1. amorphous In-Ga mixed oxide with a molar In-to-Ga ratio of 3:1, Ga atom (bonded to 4 O; 3.65 Å from the defect) at an O vacancy holding one H (charge +1; as H on metal; the missing O was bonded to 2 In and 2 Ga; nearest metals Ga at 1.9 Å, In at 2.3 Å, Ga at 2.4 Å, In at 2.5 Å and Ga at 3.4 Å): r2SCAN meta-GGA (remark: such values missed their lab check; a learned potential made the glass; the structure isn't a minimum in HSE06; includes a lasting rearrangement of the glass) ⁷¹Ga quadrupolar coupling constant C_Q 21.8 MHz, electric field gradient asymmetry parameter 0.39
2. a-InGaZnO (In:Ga:Zn = 1:4:1), Ga atom (bonded to 4 O at 1.82 to 1.91 Å), pristine structure from quench run 8: LAK on r2SCAN geometries (remark: such values missed their lab check; a learned potential made the glass) ⁷¹Ga quadrupolar coupling constant C_Q 15.3 MHz
3. amorphous Ga2O3, Ga atom (bonded to 4 O; 2.03 Å from the defect) at an O vacancy (charge +2; the missing O was bonded to 3 Ga; nearest metals Ga at 1.6 Å, Ga at 2.0 Å, Ga at 2.1 Å, Ga at 3.6 Å and Ga at 3.6 Å): r2SCAN meta-GGA (remark: such values missed their lab check; a learned potential made the glass; includes a lasting rearrangement of the glass) ⁷¹Ga quadrupolar coupling constant C_Q -17.1 MHz, electric field gradient asymmetry parameter 0.75
4. a-InGaZnO (In:Ga:Zn = 3:2:1), Ga atom (bonded to 5 O at 1.86 to 2.04 Å), pristine structure from quench run 7: r2SCAN with semicore states (remark: such values missed their lab check; a learned potential made the glass) ⁷¹Ga quadrupolar coupling constant C_Q 12.7 MHz
5. amorphous In-Ga oxide (In:Ga = 1:5), Ga atom (neighbours O at 1.88, 1.88, 1.89 and 1.90 Å; nearest metal Ga at 2.97 Å; 3.92 Å from the defect) at an O vacancy (charge +2; the missing O was bonded to 3 Ga; nearest metals Ga at 1.9 Å, Ga at 1.9 Å, Ga at 2.0 Å, Ga at 3.5 Å and Ga at 3.6 Å): r2SCAN meta-GGA (remark: such values missed their lab check; a learned potential made the glass) ⁷¹Ga quadrupolar coupling constant C_Q 19.6 MHz, electric field gradient asymmetry parameter 0.74
6. amorphous Ga-Zn mixed oxide with a molar Ga-to-Zn ratio of 5:1, Ga atom (bonded to 4 O; 2.84 Å from the defect) at an O vacancy (charge +2; the missing O was bonded to 3 Ga and 1 Zn; nearest metals Ga at 1.9 Å, Ga at 2.3 Å, Zn at 2.5 Å, Ga at 2.8 Å and Ga at 3.0 Å): r2SCAN meta-GGA (remark: such values missed their lab check; a learned potential made the glass; includes a lasting rearrangement of the glass) ⁷¹Ga quadrupolar coupling constant C_Q 14.9 MHz, electric field gradient asymmetry parameter 0.04
7. amorphous InGaZnO4 of low density (4.75 g/cm³), Ga atom (bonded to 4 O; 3.05 Å from the defect) at an O vacancy with one H 4.1 Å away (charge +1; as H on metal; the missing O was bonded to 2 Ga and 1 Zn; the metals nearest to the vacant site are Zn at 2.0 Å, Ga at 2.5 Å, Ga at 3.3 Å, In at 3.6 Å and In at 3.7 Å): LAK on r2SCAN geometries (remark: such values missed their lab check; a learned potential made the glass; includes a lasting rearrangement of the glass) ⁷¹Ga quadrupolar coupling constant C_Q -9.6 MHz
8. amorphous Ga-Zn mixed oxide with a molar Ga-to-Zn ratio of 1:1, Ga atom (with a share of the trapped electrons; neighbours O at 1.88 and 1.92 Å; H at 1.69 Å; nearest metal Ga at 2.47 Å; 1.09 Å from the defect) at an O vacancy holding one H (charge -1; as H on metal; the missing O was bonded to 2 Ga and 2 Zn; nearest metals Ga at 1.1 Å, Ga at 1.7 Å, Zn at 2.3 Å, Zn at 2.4 Å and Zn at 3.5 Å): LAK on r2SCAN geometries (remark: such values missed their lab check; a learned potential made the glass; metals trap two of the electrons) ⁷¹Ga quadrupolar coupling constant C_Q 13.4 MHz, electric field gradient asymmetry parameter 0.64
9. amorphous In-Ga oxide (In:Ga = 1:1), Ga atom (bonded to 5 O at 1.86 to 2.08 Å), defect-free, quenched sample 8: r2SCAN with semicore states (remark: such values missed their lab check; a learned potential made the glass) ⁷¹Ga quadrupolar coupling constant C_Q -21.3 MHz
10. amorphous In-Ga mixed oxide with a molar In-to-Ga ratio of 1:2, Ga atom (bonded to 5 O at 1.82 to 2.12 Å), pristine structure from quench run 4: r2SCAN with semicore states (remark: such values missed their lab check; a learned potential made the glass) ⁷¹Ga quadrupolar coupling constant C_Q 16.0 MHz
11. a-InGaZnO (In:Ga:Zn = 1:3:2), Ga atom (bonded to 4 O; 3.35 Å from the defect) (the higher in coupling of 2 such) at interstitial H (charge -1; as H on metal; nearest metals Ga at 1.8 Å, In at 1.9 Å, Ga at 3.1 Å, Ga at 3.3 Å and Ga at 3.3 Å): r2SCAN meta-GGA (remark: such values missed their lab check; a learned potential made the glass; usually not the lowest form at this charge; includes a lasting rearrangement of the glass) ⁷¹Ga quadrupolar coupling constant C_Q 13.9 MHz, electric field gradient asymmetry parameter 0.63
12. a-InGaZnO (In:Ga:Zn = 5:1:3), Ga atom (bonded to 5 O; 3.51 Å from the defect) at an O vacancy with one H 3.8 Å away (charge -1; as H on metal; the missing O was bonded to 1 Ga and 2 Zn; the metals nearest to the vacant site are In at 1.6 Å, In at 1.8 Å, Zn at 1.9 Å, Zn at 3.5 Å and In at 3.6 Å): HSE06 on r2SCAN geometries (remark: such values missed their lab check; a learned potential made the glass; it may ionize in a larger cell; metals trap two of the electrons, and in HSE06 such forms are almost never as stable as charge +1) ⁷¹Ga quadrupolar coupling constant C_Q -25.1 MHz
13. amorphous In-Ga-Zn oxide (In:Ga:Zn = 1:2:1), Ga atom (bonded to 4 O; 3.40 Å from the defect) at an O vacancy holding one H (charge -1; as H on metal; the missing O was bonded to 1 In, 1 Ga and 1 Zn; nearest metals Zn at 1.7 Å, Ga at 1.9 Å, In at 2.6 Å, Ga at 3.0 Å and Ga at 3.4 Å): HSE06 on r2SCAN geometries (remark: such values missed their lab check; a learned potential made the glass; it may ionize in a larger cell; metals trap two of the electrons, and in HSE06 such forms are almost never as stable as charge +1) ⁷¹Ga quadrupolar coupling constant C_Q 8.7 MHz
14. amorphous In-Ga-Zn oxide (In:Ga:Zn = 2:1:2), Ga atom (bonded to 4 O; 3.69 Å from the defect) at an O vacancy with one H 3.2 Å away (charge -1; as H on metal; the missing O was bonded to 1 In, 1 Ga and 2 Zn; the metals nearest to the vacant site are Ga at 1.5 Å, In at 1.9 Å, Zn at 2.2 Å, In at 3.0 Å and In at 3.6 Å): r2SCAN meta-GGA (remark: such values missed their lab check; a learned potential made the glass; metals trap two of the electrons, and in HSE06 such forms are almost never as stable as charge +1) ⁷¹Ga quadrupolar coupling constant C_Q 12.5 MHz, electric field gradient asymmetry parameter 0.84
15. amorphous In-Ga-Zn oxide (In:Ga:Zn = 10:1:1), Ga atom (bonded to 5 O; 2.38 Å from the defect) at interstitial H (charge +1; as a hydroxyl; nearest metals Ga at 2.4 Å, In at 2.6 Å, In at 2.8 Å, In at 2.9 Å and Zn at 3.2 Å): HSE06 on r2SCAN geometries (remark: such values missed their lab check; a learned potential made the glass; includes a lasting rearrangement of the glass) ⁷¹Ga quadrupolar coupling constant C_Q 13.8 MHz
16. a-InGaZnO (In:Ga:Zn = 1:1:4), Ga atom (bonded to 4 O and 1 H; to 5 O without the defect; 1.85 Å from the defect) at an O vacancy with one H 3.8 Å away (charge -1; as H on metal; the missing O was bonded to 1 In, 1 Ga and 2 Zn; the metals nearest to the vacant site are Zn at 1.6 Å, In at 1.6 Å, Zn at 2.1 Å, Zn at 2.4 Å and Ga at 2.9 Å): r2SCAN meta-GGA (remark: such values missed their lab check; a learned potential made the glass; it may ionize in a larger cell; metals trap two of the electrons, and in HSE06 such forms are almost never as stable as charge +1) ⁷¹Ga quadrupolar coupling constant C_Q -18.2 MHz, electric field gradient asymmetry parameter 0.33